formula  symmetry  case  method  remark  result
HfZrO<sub>4</sub>  Cmmm  -  PET-OMat-S (machine-learned potential)  -  shear modulus (Hill average) 89.84 GPa; Young's modulus (Hill average) 234.9 GPa; Poisson's ratio (Hill average) 0.307; longitudinal speed of sound in a polycrystal 6.715 km/s; transverse speed of sound in a polycrystal 3.541 km/s; elastic Debye temperature 502.7 K
KAuCl4  C2/c, monoclinic  -  MACE-MPA-0 (machine-learned potential)  -  shear modulus (Hill average) 3.74 GPa; Young's modulus (Hill average) 10.15 GPa; Poisson's ratio (Hill average) 0.356; longitudinal speed of sound in a polycrystal 2.215 km/s; transverse speed of sound in a polycrystal 1.046 km/s; elastic Debye temperature 112.1 K
Ti<sub>5</sub>RuFe<sub>4</sub>  P4/mmm  -  SevenNet-0 (machine-learned potential)  -  shear modulus (Hill average) 29.89 GPa; Young's modulus (Hill average) 84.94 GPa; elastic constant C11 273.7 GPa; elastic constant C12 137.6 GPa; elastic constant C13 139.6 GPa; elastic constant C33 237.7 GPa
Hg<sub>3</sub>ZnS<sub>2</sub>Te<sub>2</sub>  P3m1  constrained to the Cd<sub>3</sub>ZnS<sub>2</sub>Te<sub>2</sub> lattice  GGA-PBEsol  -  shear modulus (Hill average) 13.39 GPa; Young's modulus (Hill average) 37.28 GPa; elastic constant C11 76.25 GPa; elastic constant C12 48.54 GPa; elastic constant C13 42.29 GPa; elastic constant C33 99.53 GPa
TlBi<sub>2</sub>  P6/mmm  -  SevenNet-0 (machine-learned potential)  -  shear modulus (Hill average) 6.25 GPa; Young's modulus (Hill average) 17.68 GPa; elastic constant C11 44.65 GPa; elastic constant C12 35.16 GPa; elastic constant C13 23.25 GPa; elastic constant C33 57.63 GPa
VMo2NbS8  P2/m  -  PET-OMAD-S (machine-learned potential)  -  shear modulus (Hill average) 84.36 GPa; Young's modulus (Hill average) 194.0 GPa; Poisson's ratio (Hill average) 0.149; longitudinal speed of sound in a polycrystal 6.357 km/s; transverse speed of sound in a polycrystal 4.081 km/s; elastic Debye temperature 527.6 K
TiCuGa<sub>2</sub>  Cmcm  constrained to the ScCuGa<sub>2</sub> lattice  PET-MAD-S 1.6 (machine-learned potential)  -  shear modulus (Hill average) 42.02 GPa; Young's modulus (Hill average) 108.9 GPa; Poisson's ratio (Hill average) 0.296; longitudinal speed of sound in a polycrystal 4.706 km/s; transverse speed of sound in a polycrystal 2.532 km/s; elastic Debye temperature 334.8 K
MnPt4Zn  P4/mmm  -  PET-OMat-S (machine-learned potential)  not the ground state  shear modulus (Hill average) 61.71 GPa; Young's modulus (Hill average) 165.9 GPa; elastic constant C11 296.1 GPa; elastic constant C12 95.20 GPa; elastic constant C13 147.5 GPa; elastic constant C33 225.7 GPa
TiCo<sub>2</sub>NiSi<sub>5</sub>  P3m1  -  GFN1-xTB (tight binding)  -  shear modulus (Hill average) 41.31 GPa; Young's modulus (Hill average) 109.3 GPa; elastic constant C11 180.0 GPa; elastic constant C12 71.29 GPa; elastic constant C13 63.29 GPa; elastic constant C33 169.5 GPa
In<sub>3</sub>Al<sub>4</sub>As<sub>6</sub>Sb  Imm2  -  PET-MAD-S 1.6 (machine-learned potential)  -  shear modulus (Hill average) 31.14 GPa; Young's modulus (Hill average) 79.75 GPa; Poisson's ratio (Hill average) 0.281; Vickers hardness (empirical estimate) 4.702 GPa; longitudinal speed of sound in a polycrystal 4.678 km/s; transverse speed of sound in a polycrystal 2.583 km/s
L12 Pd<sub>3</sub>Sn  Pm-3m  -  BEEF-vdW  -  shear modulus (Hill average) 52.65 GPa; Young's modulus (Hill average) 139.5 GPa; elastic constant C11 184.8 GPa; elastic constant C12 107.2 GPa; elastic constant C44 64.62 GPa; Poisson's ratio (Hill average) 0.325
Au<sub>2</sub>B<sub>2</sub>S<sub>2</sub>TeSe  C2  -  MACE-MPA-0 (machine-learned potential)  -  shear modulus (Hill average) 21.45 GPa; Young's modulus (Hill average) 58.06 GPa; Poisson's ratio (Hill average) 0.353; longitudinal speed of sound in a polycrystal 3.606 km/s; transverse speed of sound in a polycrystal 1.718 km/s; elastic Debye temperature 213.4 K